{"formula": "amorphous HfO2 with 6.7 OH per nm², carrying the product of Ru(dmbd)(CO)3 → Ru(dmbd)(CO)2* + CO", "case": "reaction Ru(dmbd)(CO)2* + H2 → RuH(CO)2(dmbd·H)*, 1.19 nm² cell, gas at 10 Pa", "xc": "transition-state theory on ωB97M-V//r2SCAN+rVV10", "remark": "not checked against measurements; one patch of a glass that a learned potential made; the precursor's own reaction is doubtful", "log10 of net reaction events per site per second at 150 °C, disregarding competing reactions": -19.2, "log10 of net reaction events per site per second at 250 °C, disregarding competing reactions": -15.0, "log10 of net reaction events per site per second at 350 °C, disregarding competing reactions": -12.2, "log10 of net reaction events per site per second at 450 °C, disregarding competing reactions": -10.1}
{"formula": "amorphous Al2O3 with 7.2 OH per nm², carrying the product of O-H* + MoCp2H2 → O-MoH2(C5H5)* + CpH", "case": "H2 adsorbed, 1.11 nm² cell, gas at 10 Pa", "xc": "transition-state theory on ωB97M-V//r2SCAN+rVV10", "remark": "not checked against measurements; one patch of a glass that a learned potential made; the slab has a lower form", "log10 θ_eq of the intact molecule at 250 °C, neglecting reactions": -7.3}
{"formula": "bare W(110)", "case": "reaction MoO2Br2 → MoO2Br* + Br* at a full inhibitor layer of aniline (bound by aniline → C6H6N* + ½ H2; 2.7 per nm²), less one molecule per cell,, 1.48 nm² cell, gas at 10 Pa", "xc": "transition-state theory on rev-vdW-DF2//r2SCAN+rVV10", "remark": "not checked against measurements; the product can fall back, so it assumes a further step that takes 1 s; with estimated vibrations", "log10 of net reaction events per site per second at 250 °C, disregarding competing reactions": -0.9, "log10 of net reaction events per site per second at 400 °C, disregarding competing reactions": -0.5, "log10 of net reaction events per site per second at 550 °C, disregarding competing reactions": -0.2}
{"formula": "α-cristobalite SiO2(101) with 4.9 Cl per nm²", "case": "(cyclopentadienyl)tris(dimethylamido)hafnium adsorbed, 1.63 nm² cell", "xc": "r2SCAN+rVV10", "shortest distance from the molecule's H to the surface's Cl [Å]": 2.81, "net Bader charge on the adsorbed molecule [e]": 0.02}
{"formula": "O-covered TiN(111) (1 ML O in the sites the next N layer would occupy), 1/3 of the O carrying H", "case": "reaction Ru(cymene)(chd) → Ru(cymene)* + chd (with further changes of bonds; Ru(cymene)(chd) = (1,3-cyclohexadiene)(p-cymene)ruthenium), 0.93 nm² cell, gas at 10 Pa", "xc": "transition-state theory on r2SCAN+rVV10", "remark": "not checked against measurements; other bonds change too; with estimated vibrations", "activation energy from the local Arrhenius slope for gaseous product desorption at 250 °C [eV]": 0.55, "base-10 logarithm of the Arrhenius A factor for release of the gaseous product from the surface, in s⁻¹, at 250 °C": 13.4, "log10[k_des(product) (s⁻¹)] at 250 °C": 8.1}
{"formula": "clean ruthenium (0001) surface", "case": "reaction HfCl4 → HfCl3* + Cl* at a full inhibitor layer of (dimethylamino)dimethyl(3,3,3-trifluoropropyl)silane (bound by SiMe2(C2H4CF3)(NMe2) → SiC7H15NF3* + ½ H2; 1.9 per nm²), less one molecule per cell,, 1.57 nm² cell, gas at 10 Pa", "xc": "transition-state theory on r2SCAN+rVV10", "remark": "not checked against measurements; an unconfirmed saddle; the inhibitors move aside, over an unknown barrier; the product can fall back, so it assumes a further step that takes 1 s; with estimated vibrations", "log10 of net reaction events per site per second at 150 °C, disregarding competing reactions": -0.4, "log10 of net reaction events per site per second at 250 °C, disregarding competing reactions": -0.2, "log10 of net reaction events per site per second at 350 °C, disregarding competing reactions": -0.1}
{"formula": "bare Cu(100)", "case": "reaction HfCp(NMe2)3 → C11H22HfN3* + H* (by C-H scission; HfCp(NMe2)3 = (cyclopentadienyl)tris(dimethylamido)hafnium), 1.01 nm² cell", "xc": "r2SCAN+rVV10", "remark": "crowded by its periodic images", "C–H separation at the saddle point for the bond that breaks [Å]": 1.73, "TS imaginary frequency (lower bound) [cm-1]": 780}